Computed values

compound; case; theory; W-C distance (bond that the reaction breaks) [Å]; W-C Mayer bond order (bond that the reaction breaks); Al-H distance (bond that the reaction breaks) [Å]; Al-H Mayer bond order (bond that the reaction breaks); W-H distance (bond that the reaction forms) [Å]; W-H Mayer bond order (bond that the reaction forms)
the transition state of the gas-phase ligand exchange WH2Cp2 + AlH3 → WH3Cp + AlH2Cp; singlet path, step 1 of 2; ωB97X-D3(BJ); 2.20; 2.52; 1.61; 0.70; 2.39; 0.19